| Compound | Symmetry | Case | Method | Result |
|---|---|---|---|---|
| wurtzite GaN | P63mc | Li on Ga's site next to Sc on Ga's site, charge -1, spin 1/2, about C1 symmetry | DFT-HSE06 | summed spin population Σρ(Ga) -0.02 electrons; summed spin population Σρ(Li) 0.02 electrons; summed spin population Σρ(N) 0.99 electrons; summed spin population Σρ(Sc) 0.00 electrons |
| rutile (titanium(IV) oxide) | - | Tc-on-Ti substitution, charge 0, spin 3/2, about D2h symmetry, nucleus: Ti with 6 O at 1.93 to 2.00 Å, 3.57 Å from the atom with the most spin, mean of 4 alike | DFT-HSE06 | net spin within the atom's Voronoi cell 0.013 electrons; spin-up minus spin-down p occupation in the atom's PAW sphere 0.001 electrons; d-projected spin magnetization within the atom's PAW sphere 0.013 electrons |